{"compound": "tetragonal Ba2ThS6", "space_group": "No. 137", "method": "r²SCAN+rVV10", "elastic shear modulus [GPa]": 12.1, "elastic modulus (E) [GPa]": 33.8, "Poisson ratio": 0.39, "crystallographic density D_x [g cm⁻³]": 4.80, "bulk modulus of elasticity [GPa]": 51.6, "universal anisotropy index A^U": 24}
{"compound": "orthorhombic Ca3Au3Sn2", "space_group": "No. 63", "method": "r2SCAN", "unscreened intraband plasma energy [eV]": 3.41, "minimum unscreened ħω_p over polarizations [eV]": 2.46, "lowest plasmon energy ħω_pl [eV]": 11.51, "localized surface plasmon resonance quality factor −ε_1/ε_2 at 633 nm": 0.32, "total solar absorptance of an opaque surface [%]": 41, "T_lum (film thickness 10 nm) [%]": 31}
{"compound": "Pd6PtAg", "space_group": "Fm-3m", "method": "r2SCAN", "bulk modulus of elasticity [GPa]": 174}
{"compound": "monoclinic CuB2C8N8", "space_group": "No. 12", "method": "r²SCAN+rVV10", "C–N nearest-neighbor distance [Å]": 1.15, "B–C nearest-neighbor distance [Å]": 1.58, "Cu–N nearest-neighbor distance [Å]": 1.96}
{"compound": "orthorhombic AgInGeS3", "space_group": "No. 63", "method": "r2SCAN", "energy spacing of the two uppermost valence bands [eV]": 0.15}
{"compound": "Sc4TiAs5", "space_group": "I4/m", "method": "r2SCAN", "mean Bader effective charge Q_B of Sc [e]": 1.65, "mean Bader effective charge Q_B of Ti [e]": 1.56, "mean Bader effective charge Q_B of As [e]": -1.63}
{"compound": "orthorhombic Rb2W2O7", "space_group": "No. 55", "method": "r2SCAN", "E_coh (SOC) [eV/atom]": 5.70}
{"compound": "KCaCoCl5", "space_group": "C2/c", "method": "r²SCAN+U+rVV10", "conduction-band density-of-states effective mass [m₀]": 22, "effective conduction band density of states (300 K) [cm⁻³]": 2.6e+21, "splitting between the lowest CB and the next like-spin CB [eV]": 0.00, "hole mass [m₀]": 12, "DOS effective mass m*_DOS (holes) [m₀]": 8.6, "effective density of states at the valence band edge at 300 K [cm⁻³]": 6.3e+20}
{"compound": "Cu3Au-type ZrIr3", "method": "r2SCAN", "density of states at the Fermi energy [per eV per atom]": 0.63}
{"compound": "triclinic CaMnP2O7", "space_group": "No. 2", "method": "r²SCAN+U", "elastic stiffness constant C24 [GPa]": -5.1, "elastic stiffness constant C25 [GPa]": 3.8, "elastic stiffness constant C26 [GPa]": 20.3, "elastic stiffness constant C34 [GPa]": -3.1, "elastic stiffness constant C35 [GPa]": -10.0, "elastic stiffness constant C36 [GPa]": -1.0}
{"compound": "orthorhombic CaCuAl2", "space_group": "No. 63", "method": "r2SCAN", "elastic shear modulus [GPa]": 47.3, "elastic modulus (E) [GPa]": 112, "Poisson ratio": 0.18, "crystallographic density D_x [g cm⁻³]": 3.41, "bulk modulus of elasticity [GPa]": 54.5, "universal anisotropy index A^U": 0.62}
{"compound": "tetragonal ordered Cs0.5K0.5CdAs", "space_group": "No. 99", "method": "r²SCAN + SOC", "spin-splitting energy ΔE (VB) [meV]": 0.00, "conduction-band spin splitting [meV]": 0.00, "spin-splitting coefficient α_CB [eV Å]": 0.13}
{"compound": "Cr5(PO4)4", "space_group": "P-1", "method": "r²SCAN+U", "magnetic moment per atom [μ_B/atom]": 0.16}
{"compound": "monoclinic Na2Pb3HfSe6", "space_group": "No. 12", "method": "r²SCAN+rVV10", "electric field gradient V_zz at Na [×10²¹ V/m²]": -0.22, "asymmetry parameter η of the Na EFG tensor": 0.98, "magnitude of e²qQ/h at the Na site [MHz]": 0.564, "highest nuclear quadrupole resonance frequency of sodium [MHz]": 0.324, "electric field gradient V_zz at Hf [×10²¹ V/m²]": 9.55, "asymmetry parameter η of the Hf EFG tensor": 0.02}
{"compound": "rhombohedral Y2AgC", "space_group": "No. 166", "method": "r2SCAN", "(ρλ)_max (worst transport axis) [×10⁻¹⁶ Ω m²]": 27.8, "current spin polarisation P [%]": 32}
{"compound": "monoclinic Be2V2O7", "space_group": "No. 15", "method": "r²SCAN shifted to the HSE06 gap", "energy at which direct absorption first reaches 1 per micrometre [eV]": 4.44, "theoretical onset energy in excess of the band gap E_g [eV]": 0.05, "energy at which direct absorption first reaches 10 per micrometre [eV]": 4.54, "absorption coefficient at 589 nm from direct transitions [per μm]": 0.00, "maximum theoretical PV efficiency for a 0.5-micrometer-thick absorber (direct absorption only) [%]": 0.0}
{"compound": "rhombohedral Ca4Ag3Sn", "space_group": "No. 166", "method": "r2SCAN", "(ρλ)_max (worst transport axis) [×10⁻¹⁶ Ω m²]": 20.5}
{"compound": "Fe4NiPd3", "space_group": "C2/m", "method": "r2SCAN", "(ρλ)_max (worst transport axis) [×10⁻¹⁶ Ω m²]": 16.4, "current spin polarisation P [%]": 68}
{"compound": "orthorhombic CoPtCu", "space_group": "No. 59", "method": "r2SCAN", "enthalpy of formation [eV/atom]": -0.09}
{"compound": "cubic Rb2Hg(CN)4", "space_group": "No. 227", "method": "r²SCAN+rVV10", "C–N nearest-neighbor distance [Å]": 1.16, "Hg–C nearest-neighbor distance [Å]": 2.19, "Rb–N nearest-neighbor distance [Å]": 3.01}
{"compound": "monoclinic ordered TiPtGe0.5Si0.5", "space_group": "No. 6", "method": "r2SCAN", "number of 3d electrons per titanium atom in filled states": 2.8, "titanium 3d band centre (filled states only, valence band top at zero) [eV]": -1.91, "number of 5d electrons per platinum atom in filled states": 8.8, "platinum 5d band centre (filled states only, valence band top at zero) [eV]": -4.30, "number of 4s electrons per germanium atom in filled states": 1.5, "germanium 4s band centre (filled states only, valence band top at zero) [eV]": -8.74}
{"compound": "orthorhombic Mg5GaSn6", "space_group": "No. 65", "method": "r2SCAN", "ω_p [eV]": 7.64, "v_F,rms [×10⁵ m/s]": 11.7, "ρ_0 × λ [×10⁻¹⁶ Ω m²]": 10.5, "minimum unscreened plasma frequency [eV]": 6.08, "highest plasma frequency ω_p in any direction [eV]": 8.36, "resistivity–mean free path product along the best axis [×10⁻¹⁶ Ω m²]": 9.09}
{"compound": "orthorhombic Sr3Sb2O", "space_group": "No. 63", "method": "HSE06", "theoretical fundamental gap including spin–orbit effects [eV]": 0.00}
{"compound": "tetragonal Li2CdNpF8", "space_group": "No. 82", "method": "r²SCAN+U", "depth of the other spin channel's band edge below the valence band maximum [eV]": 2.08, "width of the fully spin-polarized energy window above the CBM [eV]": 1.03}
{"compound": "rhombohedral Pb3I4Br2", "space_group": "No. 166", "method": "r²SCAN+rVV10", "basal-plane hole effective mass [m₀]": 2.6}
{"compound": "monoclinic Y3Ag2Zn4", "space_group": "No. 12", "method": "r2SCAN", "ε″ (interband, 3 eV)": 4.8, "ε″ (interband, 5 eV)": 7.1}
{"compound": "tetragonal VFePd6", "space_group": "No. 123", "method": "r2SCAN", "slope of ln(magnetic moment) vs. ln(volume)": 0.51, "bulk modulus of elasticity [GPa]": 187}
{"compound": "Sc3Pd2Zn3", "space_group": "P-62m", "method": "r2SCAN", "mean Sc Bader volume [Å³]": 11.4, "mean Pd Bader volume [Å³]": 23.9, "mean Zn Bader volume [Å³]": 20.7}
{"compound": "orthorhombic Y4CoGa3", "space_group": "No. 25", "method": "r2SCAN", "slope of ln(magnetic moment) vs. ln(volume)": 0.87, "bulk modulus of elasticity [GPa]": 67.8}
{"compound": "TlAgMg2S4", "space_group": "I-42m", "method": "r²SCAN shifted to the HSE06 gap", "theoretical onset energy in excess of the band gap E_g [eV]": 0.02, "energy at which direct absorption first reaches 10 per micrometre [eV]": 2.73, "absorption coefficient at 589 nm from direct transitions [per μm]": 1.9, "maximum theoretical PV efficiency for a 0.5-micrometer-thick absorber (direct absorption only) [%]": 21.0}
{"compound": "tetragonal UIrGa5", "space_group": "No. 123", "method": "r2SCAN", "CIELAB lightness": 76, "a*": 3, "CIELAB b*": 4, "C* value in CIELAB color space": 5}
{"compound": "orthorhombic SrSn3Se4", "space_group": "No. 65", "method": "r²SCAN+rVV10", "elastic stiffness constant C44 [GPa]": 15.2, "elastic stiffness constant C55 [GPa]": 60.3, "elastic stiffness constant C66 [GPa]": 15.3}